Calculated properties

| crystal | space group | system | functional | remark | result |
|---|---|---|---|---|---|
| 4H-SiC | P6₃mc, hexagonal | silicon–carbon divacancy (V(Si)–V(C)), 4H polytype, charge -3, spin 1/2, on the hexagonal site of C and the quasi-cubic site of Si, about Cs symmetry, nucleus: C with 4 Si at 1.88 to 1.90 Å, 1.9 Å from the atom with the most spin, mean of 2 alike | PBEsol on HSE06 geometries | - | isotropic ¹³C hyperfine coupling constant 10.1 MHz; ¹³C anisotropic hyperfine parameter b (A∥ = a + 2b) 2.98 MHz; Voronoi spin population of the atom 0.035 electrons |
| CH₂CHO(ads) → CHCHO(ads) + H(ads) on the Mo(321) surface | - | - | r2SCAN+rVV10//rev-vdW-DF2 | not checked against measurements | reaction energy at infinite separation of the adsorbed species -0.53 eV |
| NH₃ on unpassivated GaN(101̄0) | - | coverage 1.01 per nm², intact | HSE06-D3//r2SCAN+rVV10 | not checked against measurements | E_ads (negative for stable adsorption) -1.62 eV |
| process Mo(NH₃)Br₃(a) → Mo(HBr)(NH₂)Br₂(a) on a β-Mo₂N(001) slab terminated by Mo/N | - | - | RPBE//rev-vdW-DF2 | this method puts whole depositions too far uphill | reaction energy at infinite separation of the adsorbed species 1.31 eV |
| extra O atom at an interstitial site near the amorphous HfO₂/amorphous InGaZn₄O₇ interface | - | 1.2 Å into the amorphous HfO2 from interface 1, bonded to 2 O at charge +2, bonded to 2 Hf + 1 Zn at charge -2, Fermi level at the VBM of amorphous InGaZn4O7, against O2 molecules | HISS | one site in one model; not checked against measurements | ΔEf, charge state +1 -0.44 eV |
| gas-phase reaction Si(nPr)(OMe)3 + H2O → Si(nPr)(OH)(OMe)2 + MeOH | - | - | ωB97M(2)//PBE0-D3(BJ) | not checked against measurements; the barrier from the reactants' complex may be much higher | enthalpy of activation, ΔH‡, at T = 298 K for a single step, with separated reactants as the zero of enthalpy 96.5 kJ mol⁻¹ |
| amorphous In-Ga-Zn oxide (In:Ga:Zn = 2:1:3) | - | O atom (bonded to 2 In and 1 Ga; 3.19 Å from the defect) at interstitial H (charge +1; as a hydroxyl; nearest metals Zn at 2.3 Å, Zn at 2.4 Å, Ga at 2.5 Å, In at 2.9 Å and In at 2.9 Å) | HSE06 on r2SCAN geometries | such values missed their lab check; a learned potential made the glass | NQCC C_Q for ¹⁷O 4.36 MHz |
| amorphous In-Ga-Zn-O (In:Ga:Zn = 4:2:3) | - | Zn atom (with a share of the trapped electrons; neighbours O at 1.98, 2.04 and 2.06 Å; nearest metal In at 2.61 Å; 3.67 Å from the defect) at an O vacancy holding one H (charge -1; as H on metal; the missing O was bonded to 3 In and 1 Zn; nearest metals In at 2.2 Å, In at 2.2 Å, Zn at 2.3 Å, In at 2.3 Å and Ga at 3.2 Å) | LAK ΔSCF on r2SCAN geometries | not checked against measurements; a learned potential made the glass; it may ionize in a larger cell; metals trap two of the electrons, and in HSE06 such forms are almost never as stable as charge +1; without the cell's charged background, about 0.2 eV higher per unit of positive charge | ΔEB(Zn 2p) with respect to the pristine-film Zn average -0.27 eV |